Calculations on monoclinic P21/c ZrO2 with 6.25% cation-site Ga doping and 1.56% of O sites vacant for charge compensation (εxx = εyy = +2% referred to the polar phase's (001) plane, this phase's own lowest-energy orientation, one SQS realization, Zr30Ga2O63) with r²SCAN+rVV10 yield a mean of the two in-plane normal stresses (positive in tension) of 0.4 GPa.
With HISS, we obtain for a Sn vacancy (VSn) in rutile SnO2 (spin state with total moment 1 μB for defect charge -1 and 2 μB for defect charge -2, metastable form of the defect at charge -1) (remark: may be a broken-symmetry spin state; one charge is never the lowest (negative U); such values missed their lab check) a photoluminescence linewidth at 0 K for recombination of a valence-band hole with the defect in charge state -2 of 0.55 eV.
With r²SCAN on HSE06 geometries, we obtain for the Mg–Mg complex (MgAl–MgAl) in theta-Al2O3 [C2/m] (charge +1, spin 3/2, on the Al site with 4 O at a mean 1.77 Å and the Al site with 6 O at a mean 1.93 Å, about C1 symmetry, nucleus: Mg with 4 O at 1.85 to 1.93 Å, part of the defect, 1.91 Å from the atom with the most spin) (remark: the isotropic part lacks core polarization) an isotropic hyperfine constant a(²⁵Mg) of 2.83 MHz and an axial component b of the ²⁵Mg hyperfine tensor (A∥ = A_iso + 2b) of -0.06 MHz.
Calculations on Ga_Si near the interface of the Si3N4-capped polar faces of GaN (interface 1, GaN (0001) (Ga face)/amorphous Si3N4, d = 1.7 Å into the Si3N4, site bonded to 4 N atoms) with r2SCAN (remark: one site in one model; shallow levels aren't counted) yield a stable charge state q at EF = EV (GaN) of 0.00 e and a lowest-energy charge state with the Fermi level at the GaN CBM of -1 e.
With BEEF-vdW on rev-vdW-DF2 geometries, we obtain for an ordered monolayer of the carboxylic acid C11H5F17O2 (R-COOH → RCOO* + ½ H2, R = 1H,1H,2H,2H-perfluorodecyl) on bare Rh(111) (2.3 molecules per nm², 1 per cell) (remark: this kind of calculation missed its lab check; such changes were mostly too negative) a work function change upon coating of -0.48 eV.
With TASK on r²SCAN geometries, we obtain for InGaZnO4 (R3m) with [Ta_In] = 4.9×10²⁰ cm⁻³ (4% of all In sites) (Ga/Zn layer-ordered crystal, periodic neutral dopants, pristine r2SCAN cell, no SOC) (remark: not checked against measurements) a height of the Fermi level above the conduction band bottom for rigid-band doping of the pure crystal to the same free-electron density of 1.051 eV and a rigid-band density of states at the Fermi level of the undoped host at the same electron concentration of 1.7e+21 per eV per cm³.
With HSE06-D3//r²SCAN+rVV10, we obtain for Sn(NMe2)4 adsorbed on bare GaN(10-10) (1.01 intact molecules per nm²) (remark: not checked against measurements) an E_slab+ads − E_slab − E_ads,free of -4.90 eV.
With r²SCAN ΔSCF on r²SCAN+rVV10 geometries, we obtain for an O atom (in ClCrO2; bonded to Cr; accepting an H bond from O; one of 2 alike) of the adsorbed product of the step O-H* + CrO2Cl2 → O-CrO2Cl* + HCl on α-cristobalite SiO2(101) surface with 4.9 single silanol groups per nm² (adsorption density 0.61 nm⁻²) (remark: not checked against measurements; the product may have lower forms; less sure, as electrons probably drifted into a level that the hole pulls down) an O 1s BE shift (reference: O attached to Cr in CrO2Cl2 vapor) of -0.96 eV and a final-state component ΔE_final of the O 1s shift from O bonded to Cr in CrO2Cl2 gas of -0.94 eV.